Q: What does rVV10 give for an isolated sheet of manganese cobalt oxide (Mn2CoO6) [#162] (1 ML)?
A: The magnetic moment per atom is 0.76 μ_B/atom.

Q: What does DFT-LDA give for gallium aluminum antimonide (Ga5AlSb6) [#25]?
A: The calculated largest spacing between adjacent energy levels near the Fermi level is 0.325 eV and the calculated electronic gap between occupied and empty levels is 0.325 eV.

Task: estimate the rev-vdW-DF2 result for an isolated sheet of HfSnS2Te2 [#10] (1 ML).
Answer: formation energy per atom -0.61 eV atom⁻¹

Task: estimate the DFT (PBEsol) result for ordered Ag2Al0.75Ga0.25 [#8].
Answer: formation energy per atom -0.08 eV atom⁻¹

Task: estimate the rVV10 result for a neutral Cu interstitial in Ge8SSe7 [Cm] (32-atom cell, from the pure elements).
Answer: defect formation energy 1.20 eV

Task: estimate the PET-OMAD-S (machine-learned potential) result for Hf2Pt2GaBi intermetallic [#122].
Answer: Voigt–Reuss–Hill shear modulus 58.87 GPa, modulus of elasticity (Hill average) 154.8 GPa, single-crystal elastic constant C11 205.0 GPa, single-crystal elastic constant C12 108.4 GPa, single-crystal elastic constant C13 105.8 GPa and single-crystal elastic constant C33 204.1 GPa

Task: estimate the DFT (PBEsol) result for Zn3Se2Te [F222].
Answer: K0 60 GPa

Task: estimate the SevenNet-0 (machine-learned potential) result for the (10-10) facet of NbNi2 intermetallic [#194] (film thickness 12.3 Å).
Answer: surface energy γ 1.78 J m⁻²